crystal; system; theory; remark; defect level (+1/0) above E_V of a-Y2O3 [eV]
oxygen vacancy near the a-Y2O3/a-SiO2 interface; 3.7 Å into the amorphous Y2O3 from interface 1, at a site bonded to 3 Y; DFT (r2SCAN); "one site in one model; the same calculation in HSE06 missed its lab check"; 3.33